HSE06 hybrid DFT predicts that trigonal Li2O2V (P-3m1, no. 164) has an energy of formation of -2.1 eV per atom.